LAK on r²SCAN geometries run on amorphous In-Ga-Zn oxide (In:Ga:Zn = 2:3:1), Ga atom (bonded to 4 O; 3.38 Å from the defect) at interstitial H (charge -1; as H on metal; nearest metals Ga at 1.5 Å, Ga at 2.5 Å, Ga at 2.7 Å, In at 2.9 Å and In at 3.2 Å) (remark: such values missed their lab check; a learned potential made the glass; usually not the lowest form at this charge) finished: ⁷¹Ga quadrupolar coupling constant C_Q = 20.5 MHz
PBEsol on r²SCAN geometries run on hexagonal SiC (P63mc, #186), interstitial lithium at a (0001) single Shockley-type stacking fault, (3,1) in Zhdanov notation,, 4H polytype, Zhdanov notation read towards the Si face, charge state +1 (remark: not checked against measurements) finished: guest–fault segregation energy from the favourable side of the polar fault, lowest site near its centre, negative if bound = 0.009 eV
r²SCAN+rVV10 run on NH2 adsorbate on hydroxylated monoclinic ZrO2(-111) with surface densities of 2.3 nm⁻² terminal OH, 2.3 nm⁻² bridging OH and 2.3 nm⁻² H2O, adsorbed without dissociation, 0.75/nm² (remark: not checked against measurements) finished: Ead (negative values indicate attraction to the surface) = -1.08 eV
rev-vdW-DF2 run on atomic O adsorbed on Ru(0001) precovered with 4.9 C2H5 per nm², 1.02 nm² cell (remark: this method missed its lab check on clean surfaces; the layer has a lower arrangement that the search missed; the search may have missed a lower arrangement of the layer) finished: formation energy w.r.t. H2O(g) + H2(g) = -0.70 eV, adsorption energy penalty vs. the clean surface (positive = weaker binding) = -0.07 eV
r2SCAN run on amorphous In-Ga-Zn oxide (In:Ga:Zn = 3:2:1), Zn atom (neighbours O at 1.93, 1.96 and 1.99 Å; H at 1.63 Å; nearest metal In at 3.12 Å; 1.63 Å from the defect) at an O vacancy holding two H (charge +2; as one H on metal and a hydroxyl; the missing O was bonded to 1 In, 1 Ga and 1 Zn; nearest metals Zn at 1.9 Å, Ga at 1.9 Å, In at 2.3 Å, Ga at 3.3 Å and In at 3.7 Å) (remark: such values missed their lab check; a learned potential made the glass) finished: electric quadrupole interaction constant C_Q(⁶⁷Zn) = 15.2 MHz, quadrupole asymmetry parameter η = 0.63
LAK on r²SCAN geometries run on amorphous In-Ga-Zn-O (In:Ga:Zn = 1:1:4), Ga atom (bonded to 4 O; 3.80 Å from the defect) at an O vacancy holding one H (charge -1; as H on metal; the missing O was bonded to 1 In and 2 Zn; nearest metals Zn at 1.6 Å, Zn at 1.8 Å, In at 1.8 Å, In at 2.8 Å and Zn at 2.8 Å) (remark: such values missed their lab check; a learned potential made the glass; metals trap two of the electrons, and in HSE06 such forms are almost never as stable as charge +1) finished: ⁷¹Ga quadrupolar coupling constant C_Q = 15.5 MHz
optB86b-vdW run on parallel bilayer of H-WTe2 on GaS in AbbA CaC stacking, site order bottom to top, uppercase = anion, coherently strained layers (remark: not checked against measurements) finished: valence band maximum with respect to the top-surface vacuum level = -4.908 eV, energy of the conduction band bottom with the top-side vacuum level set to zero = -3.878 eV
ωB97X-D3(BJ) run on gas-phase adduct of Hf(CH3O)3F with CH3OH preceding protonolysis to Hf(CH3O)4 and HF, spin-zero state finished: S − ΣS(free reactants) at 298 K, 1 bar = -158.2 J/(mol K), sum of Hirshfeld charges on the atoms of the first reactant = -0.19 e
r²SCAN+rVV10 run on bare (111)-oriented Cu2O substrate, etch step HBr(g) → Br (on 1 Cu) + H (on 1 O), with the surface's Cu-Cu formed, and Cu-Cu parted (HBr splitting its H-Br bond, starting over Cu and O), 1.24 nm² surface cell (remark: not checked against measurements; the surface is metastable, as it has a lower form) finished: product energy relative to the separated reactants = -2.07 eV
rev-vdW-DF2 run on CH3CH(CH3)OH* → CH3CH(CH2)OH* + H* on Mo(110) precovered with 10.7 CO/nm², surface cell area 1.12 nm² (remark: this method missed its lab check on clean surfaces' barriers) finished: activation barrier relative to the adsorbed reactant = 0.98 eV, transition-state energy referenced to the vapor-phase reactant = 0.73 eV
rev-vdW-DF2 on r²SCAN+rVV10 geometries run on a-SiO2 with OH:Si = 1:6 (Si36O75H6 cell), reaction Si-O + HBr → Si-Br + H-O of one molecule with one Si-O bond, for one representative 1.61 Å Si–O bond, attacked Si coordinated by 4 O, leaving O by 2 Si, Si–O–Si angle 170° (remark: barely checked against measurements; the glass is a bond-switching model; probably about 0.2 eV too low, to judge by coupled cluster on molecules; the attacked bond doesn't fully break; a higher saddle may lie on the way) finished: ΔE‡ (relative to the separated gas molecule and glass) = 1.74 eV, Ea (from the molecule's lowest state next to the bond) = 1.87 eV
r2SCAN run on Zn grain-boundary diffusion in the Σ = 11 (113)[1-10] symmetric tilt GB of FCC Cu (remark: this method missed its lab check) finished: excess energy of Zn on a substitutional site over the most favorable Zn configuration there = 0.00 eV, E(Zn_Cu + V_Cu pair) − E(most stable Zn state there) = 0.91 eV, Zn interstitial(cy) energy relative to the Zn ground-state configuration there = 2.02 eV
HSE06 on r²SCAN geometries run on amorphous In-Ga-Zn-O (In:Ga:Zn = 10:1:1), Ga atom (bonded to 4 O; 3.06 Å from the defect) at two interstitial H from a split H2 (charge 0; as one H on metal and a hydroxyl; the metals nearest to either H are In at 1.9 Å, In at 2.0 Å, In at 2.5 Å, In at 2.6 Å and In at 2.7 Å) (remark: such values missed their lab check; a learned potential made the glass) finished: ⁷¹Ga quadrupolar coupling constant C_Q = 14.2 MHz
r²SCAN+rVV10 run on β-Si3N4(0001) slab capped with 6.0 NH2/nm² and 6.0 NH/nm², etch step (*N)2Si(OH)2 + HF(g) → (*N)SiF(OH)2 + *NH (HF breaking the Si-N back bond; once the site has reacted with 1 H2O; the site also has a dative bond to *NH2), 1.50 nm² surface cell (remark: includes the relief of any strain from the step before; other bonds change too) finished: change Δp in the outward component of the cell's electric dipole moment from the starting surface to the final state with products adsorbed = -0.03 e Å
rev-vdW-DF2 run on clean (10-10) facet of AlN, ordered monolayer of the alcohol C4H10O (R-OH → RO* + H*, R = butyl, H* on a surface anion), coverage 4.32 molecules nm⁻², 2 per surface cell finished: number of gauche defects in the tails = 0 per cell, average number of bonds anchoring the adsorbate to the surface = 1 per molecule, average distance from the adsorbate's O to the surface Al atoms it is bonded to = 1.75 Å
HSE06 run on cubic Ga7AlAs8 (F-43m, #216), Y substituting for Ga (Y_Ga), ordered alloy, 24g site, CN = 4 (As), mean bond 2.46 Å finished: shortest Y–As bond length, q = 0 = 2.68 Å, off-centre displacement of the Y atom at charge 0 = 0.13 Å